beta-iron(III) molybdate | r2SCAN+U | crystal density 3.49 g/cc | decomposition energy (negative if stable) -12 meV/atom